Ni(111) (clean surface), ordered monolayer of the alkyne C8H6 (R-C≡CH → RCC* + ½ H2, R = phenyl), surface density 4.81 molecules per nm², 2 in each cell / rev-vdW-DF2 (remark: this kind of calculation missed its lab check; such changes were mostly too negative) / change in work function on coating -1.45 eV
amorphous In-Ga-Zn oxide (In:Ga:Zn = 2:1:3), Zn atom (with a share of the trapped electrons; neighbours O at 1.95 and 2.04 Å; H at 1.74 Å; nearest metal In at 2.57 Å; 1.15 Å from the defect) at an O vacancy holding one H (charge -1; as H on metal; the missing O was bonded to 1 In and 2 Zn; nearest metals Zn at 1.2 Å, In at 1.8 Å, Zn at 2.0 Å, Zn at 3.2 Å and Zn at 3.3 Å) / HSE06 ΔSCF on r²SCAN geometries (remark: not checked against measurements; a learned potential made the glass; it may ionize in a larger cell; metals trap two of the electrons, and in HSE06 such forms are almost never as stable as charge +1; without the cell's charged background, about 0.2 eV higher per unit of positive charge) / core-level Zn 2p binding-energy shift (relative to its element's mean in the defect-free film) 0.11 eV
CHCHCCHCH* on Rh(100) / r²SCAN+rVV10//rev-vdW-DF2 (remark: the same calculation in rev-vdW-DF2 missed its lab check) / formation energy (against CH4(g) and H2(g)) 4.15 eV
2H-WSe2:V (P63/mmc, 12.5% W-site substitution, [V] = 2.0×10²¹ cm⁻³), non-SOC calculation, bulk layered phase, ordered array of charge-neutral dopants, undoped lattice constants from r2SCAN+rVV10 / LAK on r²SCAN+rVV10 geometries (remark: the same calculation in HSE06 missed its lab check) / optical effective mass (undoped host with as many holes in rigid bands) 0.881 m_e / unscreened plasma energy (undoped host with as many holes in rigid bands) 1.78 eV
corundum (aluminum oxide), tantalum interstitial, total magnetic moment 1 μB for q = 0 and 2 μB for q = -1, metastable configuration at q = 0 / HSE06 (remark: one charge is never the lowest (negative U); the spin is unsure; from an extrapolated curve; such values missed their lab check) / relaxation energy (charge -1, from the geometry of charge 0) 2.48 eV
cubic yttria [#206], interstitial oxygen neighboring a hafnium dopant on an yttrium site, charge -2, C1 symmetry, local vibrational mode: the 2nd highest of 3 / r2SCAN (remark: may lie within the host's longitudinal optical band) / share of the mode's kinetic energy (on an O 2.50 Å from the defect's O) 0.33 / share of the mode's kinetic energy (on the defect's O) 0.17 / share of the mode's kinetic energy (on a nearby O) 0.11 / share of the mode's kinetic energy (on an O 2.53 Å from the defect's O) 0.07 / share of the mode's kinetic energy (on an O 2.65 Å from the defect's O) 0.04 / share of the mode's kinetic energy (on an O 2.72 Å from the defect's O) 0.03
reaction 9 Cu(dmap)2(g) + 15 [AlH(CH3)2]2(g) → Cu9Al4(s) + 18 Al(dmap)(CH3)2(g) + 8 Al(CH3)3(g) + 15 H2(g), dmap: 1-dimethylamino-2-propoxide / RPBE//rev-vdW-DF2 (remark: this method missed its lab check, putting depositions too far uphill) / electronic reaction energy -33.31 eV / reaction free energy with each gas at 1 bar (200 °C) -43.74 eV / reaction free energy with each gas at 1 bar (300 °C) -45.78 eV / reaction free energy with each gas at 1 bar (400 °C) -47.84 eV
gaseous AlMe2(OCH2CF3), name: dimethyl(2,2,2-trifluoroethoxo)aluminium / binary-encounter-Bethe (BEB) theory on G0W0 levels//ωB97X-D3(BJ) (remark: this method missed its lab check) / peak total electron-impact ionization cross section 18.0 Å²